[r²SCAN] low-density a-InGaZnO4 model with ρ = 5.53 g·cm⁻³, In atom (with a share of the trapped electrons; neighbours O at 2.13, 2.15, 2.19 and 2.35 Å; nearest metal In at 3.10 Å; 1.92 Å from the defect) at an O vacancy (charge 0; the missing O was bonded to 2 In and 2 Zn; nearest metals In at 1.6 Å, In at 1.9 Å, Zn at 2.4 Å, Zn at 3.1 Å and Ga at 3.6 Å) (remark: such values missed their lab check, which had only other elements; a learned potential made the glass): ¹¹⁵In C_Q = -91 MHz, quadrupolar asymmetry parameter η_Q = 0.62